First-principles data

We ran r²SCAN on RuAl [Pm-3m] (under a constant hydrostatic pressure of 8 GPa, in tension along [111], other stresses relaxed, stress and strain counted from the hydrostatic state) (remark: run without spin, though a magnetic state lies lower at the highest stress; past the first instability in r2SCAN) and found that its ΔV/V0 at 15% tensile strain is 6.5 %, its ΔV/V0 at 17.5% tensile strain is 7.4 %, its ΔV/V0 at 20% tensile strain is 8.2 %, its ΔV/V0 at 22.5% tensile strain is 8.9 %, its ΔV/V0 at 25% tensile strain is 9.8 % and its ΔV/V0 at 27.5% tensile strain is 10.6 %.
When molybdenum disilicide [I4/mmm] (C11b structure, (110)[1-11] shear superimposed on a constant hydrostatic tensile stress of 2 GPa, other stress components relaxed, stress and strain relative to the hydrostatic state) is calculated with r²SCAN, the change in volume when sheared to 1.4% strain is 0.0 %, the change in volume when sheared to 3.5% strain is 0.1 %, the change in volume when sheared to 7% strain is 0.3 %, the change in volume when sheared to 10.5% strain is 0.7 %, the change in volume when sheared to 14% strain is 1.2 % and the change in volume when sheared to 17.5% strain is 1.9 %.
We ran r²SCAN on zirconium diboride [P6/mmm] (AlB2 prototype, fully relaxed shear in the (10-10)[-12-10] slip system) and found that its change in volume when sheared to 19.2% strain is 3.7 % and its change in volume when sheared to 21% strain is 4.9 %.
When tantalum nitride [P-6m2] (WC structure, sheared on the (0001) plane in the [1-100] direction with 8 GPa superimposed hydrostatic pressure, other stresses relaxed, stress and strain measured from the pressurized state) is calculated with r²SCAN, the change in volume when sheared to 1.4% strain is 0.0 %, the change in volume when sheared to 3.5% strain is 0.1 %, the change in volume when sheared to 7% strain is 0.4 %, the change in volume when sheared to 10.5% strain is 0.9 %, the change in volume when sheared to 14% strain is 1.5 % and the change in volume when sheared to 16.4% strain is 2.1 %.